Simulation summary

When the reaction Ru(CH3C(CH2)CC(CH2)CH3)(EtCp)* → Ru(EtCp)* + CH3C(CH2)CC(CH2)CH3* on Ru(10-11) is calculated with harmonic transition-state theory on r2SCAN+rVV10//rev-vdW-DF2 (remark: the same calculation in rev-vdW-DF2 missed its lab check on barriers), the decadic logarithm of the forward rate coefficient in s⁻¹ at 200 °C is 9.8, the decadic logarithm of the forward rate coefficient in s⁻¹ at 300 °C is 10.4, the decadic logarithm of the forward rate coefficient in s⁻¹ at 400 °C is 10.8 and the log10 of the reverse rate coefficient in s⁻¹ per surface site at 300 °C, for unit coverages of the reacting species is 3.3.